Calculated properties

When β-FeB is calculated with PBE0, the formation energy is -0.16 eV/atom. Measurements on FeB (Pnma) find a formation enthalpy of -72.8 kJ/mol (orthorhombic, 298 K). We ran BLYP on rock-salt KBr (Fm-3m) and found that its total (electronic + ionic) dielectric constant is 6.0. In the lab, it shows a static permittivity of 4.78 (298 K, at 2 MHz).